[DFT (PBEsol)] inverse perovskite Ba3PbO (Pm-3m), r2SCAN structure (remark: without dispersion, so weakly bound layers or chains may lie too far apart; its Fermi surface is small, so slight doping could change this greatly; it has a gap, or nearly one, in some functional, so may be no metal): specific Sharvin conductance, (001) plane = 0.0151 ×10¹⁵ S/m², specific Sharvin conductance, (110) plane = 0.0145 ×10¹⁵ S/m², specific Sharvin conductance, (111) plane = 0.0150 ×10¹⁵ S/m²
[r2SCAN meta-GGA] L12 Al3Zr (Pm-3m), r2SCAN structure: specific Sharvin conductance, (001) plane = 0.771 ×10¹⁵ S/m², specific Sharvin conductance, (110) plane = 0.769 ×10¹⁵ S/m², specific Sharvin conductance, (111) plane = 0.762 ×10¹⁵ S/m²